First-principles data

bare monoclinic HfO2(-111), surface Hf atom (bonded to 6 O, and to F of the adsorbate; 1.2 Å below the adsorbate-free surface's top heavy atom; one of 3 alike) beside reacted MoF6 (split into F5Mo (on Hf and O) and F (on Hf)), coverage 0.76 per nm² / r²SCAN ΔSCF on r²SCAN+rVV10 geometries (remark: its lab check passed, but had no case like this; its calibration, in a metal, may not carry over; other products may be lower; less sure for a transition metal in a compound) / hafnium 4f7/2 ionisation energy referred to the adsorbate-free surface's vacuum level after calibration against a single measured line 21.62 eV
polar orthorhombic HfO2 (space group 29) with cation-site Er at 6.25% and compensating O vacancies on 1.56% of the O sublattice, stress-free, one quasi-random Hf30Er2O63 cell / r²SCAN+rVV10 / ⟨ε^S⟩, static relative permittivity 20.9 / clamped static relative permittivity along a (long axis) 18.6 / ε_22(0), electronic plus ionic, at fixed strain 22.2 / κ along the polar axis c (static, fixed strain) 21.9
N(CH3)2 ligand loss from Al(N(CH3)2)(C2H5)* to give Al(C2H5)* and N(CH3)2* on aluminum-terminated γ-TiAl(110) / rev-vdW-DF2 / aluminum-nitrogen distance in the activated complex (bond being broken) 3.33 Å / abs(ν_imag) at the TS, rigid slab 71 1/cm / q_ads(TS), net Bader charge -0.88 e / zero-point energy contribution to the forward activation barrier -0.04 eV
Σ43 (761)[-111] symmetric tilt grain boundary in bcc Nb / r²SCAN + Landauer transport (remark: this method missed its lab check) / specific resistance (resistance × area) 0.466 fΩ m² / average electron reflection coefficient 46.5 % / Landauer conductance per unit area 0.9999 ×10¹⁵ S/m²
the gas-phase ion-pair formation e⁻ + BCl2(OMe) → BCl2⁺ + OCH3⁻ + e⁻ / PBE0-D3(BJ)//ωB97X-D3(BJ) (remark: not checked against measurements) / thermochemical threshold at 0 K 11.64 eV
an isolated pair of neutral K and Mn atoms, lowest electronic state found, relative to the separate atoms / scalar-relativistic Hartree-Fock (remark: not checked against measurements) / pair interaction energy at an interatomic distance of 1.8 Å 7.752 eV / pair interaction energy at an interatomic distance of 2 Å 4.970 eV / pair interaction energy at an interatomic distance of 2.2 Å 3.334 eV / pair interaction energy at an interatomic distance of 2.4 Å 2.292 eV / pair interaction energy at an interatomic distance of 2.6 Å 1.576 eV / pair interaction energy at an interatomic distance of 2.8 Å 1.019 eV
InGaZnO4 with an amorphous structure, O atom (bonded to 2 In and 1 Ga; 3.01 Å from the defect) at an O vacancy holding two H (charge 0; as two H on metals; the missing O was bonded to 3 In and 1 Zn; nearest metals In at 1.8 Å, Zn at 2.0 Å, In at 2.2 Å, In at 2.6 Å and Ga at 3.5 Å) / DFT-r2SCAN (remark: such values missed their lab check; a learned potential made the glass; includes a lasting rearrangement of the glass) / C_Q(¹⁷O) 5.91 MHz / asymmetry parameter η of the electric field gradient tensor 0.29
khatyrkite (copper dialuminide), In substitutional on Al / RPBE (remark: not checked against measurements) / algebraically smallest eigenvalue of P_ij, the elastic dipole tensor (positive if the crystal expands) 4.6 eV / middle principal value of the elastic dipole tensor P_ij (positive = expands the crystal) 5.1 eV / largest principal value of the elastic dipole tensor (positive for lattice expansion) 5.8 eV
gas-phase reaction MoF5(hmds) → MoF5 + hmds, hmds: bis(trimethylsilyl)amido / a collision-limit estimate on PBE0-D3(BJ) (remark: not checked against measurements) / log10 of an upper bound on the high-pressure rate constant in s⁻¹ at 200 °C -3.3 / log10 of an upper bound on the high-pressure rate constant in s⁻¹ at 300 °C 1.1 / log10 of an upper bound on the high-pressure rate constant in s⁻¹ at 400 °C 4.1
a-SiO2 with 4.1 Si-CH3 groups/nm², etch step (*O)3Si(CH3) + H2O(g) → (*O)2Si(CH3)(OH) + *OH (H2O breaking the Si-O back bond), at the Si that starts bonded to O at 1.62, O at 1.64, O at 1.67 and C at 1.85 Å, whose 1.62 Å bond breaks, 1.45 nm² cell / RPBE//r²SCAN+rVV10 (remark: r2SCAN+rVV10 missed its lab check on barriers; may include the release of crowding strain; one patch of a glass that a learned potential made; one site of one small amorphous model) / reaction barrier measured from the adsorbed initial state 1.57 eV / transition-state energy relative to the separated reactants 1.51 eV / reverse activation energy 1.04 eV
gallium monoarsenide (GaAs) (space group No. 216), (110) APB, after sliding sideways from the ideal structure, under 3% tensile strain along the plane's normal, counting the work against that constant stress / LDA on r²SCAN geometries (remark: not checked against measurements) / planar fault energy 415 mJ/m²
amorphous In-Ga-Zn-O (In:Ga:Zn = 2:1:1), Ga atom (bonded to 4 O; 3.28 Å from the defect) at interstitial H (charge -1; as a hydroxyl; nearest metals In at 2.4 Å, In at 2.6 Å, Zn at 2.6 Å, In at 2.6 Å and In at 3.3 Å) / DFT-r2SCAN (remark: not checked against measurements; a learned potential made the glass; it may ionize in a larger cell; metals trap two of the electrons, and in HSE06 such forms are almost never as stable as charge +1; without the cell's charged background, about 0.2 eV higher per unit of positive charge; with the core hole its sign may differ) / ΔE_B(Ga 1s, initial state) with respect to the pristine-film Ga average -0.10 eV / initial-state Ga 1s core-level binding energy shift relative to the same atom in the defect-free structure 0.04 eV
polar orthorhombic (space group No. 29) ZrO2 with Si on 6.25% of cation sites and uncompensated V_O on 3.12% of the O sublattice, stress-free, one quasi-random Zr30Si2O62 cell / r²SCAN+rVV10 (remark: not checked against measurements) / ⟨ε^S⟩, static relative permittivity 25.4 / mean high-frequency relative permittivity 5.30 / clamped static relative permittivity along a (long axis) 20.1 / ε_22(0), electronic plus ionic, at fixed strain 26.9 / κ along the polar axis c (static, fixed strain) 29.1
zinc-blende GeSi (space group No. 216), Ni substitutional on Si / DFT-r2SCAN / closest nickel–germanium distance, charge state -1 2.26 Å / off-center distance of the Ni dopant, charge state -1 0.13 Å
hydrogen transfer from adsorbed BHN(C(CH3)(NCH3))(CH3) to the Rh(111) surface leaving adsorbed BN(C(CH3)(NCH3))(CH3) / rev-vdW-DF2 (remark: this method missed its lab check) / E_TS − E_IS, with the adsorbed reactant as initial state 0.12 eV
elemental silicon (Si), substitutional Zn, neutral, 2 unpaired electrons / PBEsol (partly with r²SCAN force constants) + T-matrix and Boltzmann transport (remark: the same calculation in r2SCAN missed its lab check; leaves out scattering by the defect's spin or reorientation; rough, as its electronic state depends on the k-points) / phonon thermal conductivity at 300 K and a defect density of 1 × 10¹⁷ cm⁻³ 131 W/(m·K) / phonon thermal conductivity at 300 K and a defect density of 1 × 10¹⁸ cm⁻³ 127 W/(m·K) / lattice thermal conductivity κ_l (300 K, 1e19 defects/cm³) 107 W/(m·K) / κ_ph (T = 300 K, N_def = 1 × 10²⁰ cm⁻³) 61.9 W/(m·K)
enolic acetylacetone molecule adsorbed on a clean RuO2(110) slab, coverage 0.85 per nm², reacted: split into C5H7O2 (on Ru) and H (on O), 1 O-H bond opened / r²SCAN+rVV10 (remark: this method missed its lab check; the slab's magnetism is unchecked; the slab's magnetism is probably much exaggerated; other products may be lower) / energy change on reactive adsorption of the gas-phase molecule (negative if exothermic) -2.81 eV
amorphous In-Ga-O with In:Ga = 2:1, O atom (bonded to 2 In and 1 Ga; 2.53 Å from the defect) at an O vacancy holding one H (charge -1; as H on metal; the missing O was bonded to 3 In and 1 Ga; nearest metals In at 1.7 Å, Ga at 2.2 Å, In at 2.2 Å, Ga at 2.5 Å and Ga at 3.5 Å) / LAK on r²SCAN geometries (remark: such values missed their lab check; a learned potential made the glass; metals trap two of the electrons, and in HSE06 such forms are almost never as stable as charge +1) / C_Q(¹⁷O) 5.22 MHz
O vacancy with 2 added H near the a-SiO2/a-InGaZnO4 interface (model 2), 1.2 Å into the amorphous InGaZnO4 from interface 1 / DFT-HSE06 (remark: one site in one model; shallow levels aren't counted; the passivant doesn't stay bonded at the defect; the defect moves or rebonds away from this site) / q for E_VBM ≤ E_F ≤ E_CBM in a-InGaZnO4 4 e
polar orthorhombic ZrO2 (space group 29) with cation-site Sr at 6.25% and compensating O vacancies on 3.12% of the O sublattice, stress-free, one quasi-random Zr30Sr2O62 cell, single domain, axis 1 the long one and 3 along the polarization as counted from fluorite / DFT-r2SCAN (remark: not checked against measurements) / piezoelectric strain constant d33 -1.9 pm/V / piezoelectric strain constant d31 -2.0 pm/V / piezoelectric strain constant d32 -4.9 pm/V / piezoelectric strain constant d15 -6.3 pm/V / piezoelectric strain constant d24 6.9 pm/V / film piezoelectric modulus d33,f under substrate clamping, along c -4.06 pm/V
bulk HfF4 (space group C2/c), etch reaction HfF4(s) + 4 CH4(g) → Hf(CH3)4(g) + 4 HF(g) / RPBE//r²SCAN+rVV10 (remark: only r2SCAN+rVV10 has a lab check's verdict) / net reaction energy per atom removed 10.04 eV
gas-phase reaction Mn(allyl)2 → Mn(allyl) + allyl / a collision-limit estimate on ωB97M-V//PBE0-D3(BJ) (remark: not checked against measurements; a ground state's spin is unsure) / log10 of an upper bound on the high-pressure rate constant in s⁻¹ at 200 °C -4.5 / log10 of an upper bound on the high-pressure rate constant in s⁻¹ at 300 °C -0.2 / log10 of an upper bound on the high-pressure rate constant in s⁻¹ at 400 °C 2.8
amorphous In-Ga-Zn oxide (In:Ga:Zn = 4:1:1), In atom (bonded to 5 O; 2.62 Å from the defect) at interstitial H (charge -1; as H on metal; nearest metals In at 1.8 Å, Zn at 2.1 Å, In at 2.6 Å, Zn at 2.8 Å and In at 3.0 Å) / HSE06 on r²SCAN geometries (remark: such values missed their lab check, which had only other elements; a learned potential made the glass; usually not the lowest form at this charge) / ¹¹⁵In NQCC (C_Q) 162 MHz
bare W(110), Mo(C6H6)2 adsorbed on a full inhibitor layer of bis(dimethylamino)dimethylsilane (bound by SiMe2(NMe2)2 → SiC4H12N* + C2H6N*; 1.3 per nm²), less one molecule per cell,, 1.48 nm² cell / transition-state theory on rev-vdW-DF2//r²SCAN+rVV10 (remark: not checked against measurements; a structure isn't fully relaxed; with estimated vibrations) / Arrhenius parameter E_a of molecular desorption at 250 °C 3.73 eV / decadic logarithm of the molecular desorption rate constant in s⁻¹ at 150 °C -26.9 / decadic logarithm of the molecular desorption rate constant in s⁻¹ at 250 °C -18.4 / decadic logarithm of the molecular desorption rate constant in s⁻¹ at 350 °C -12.6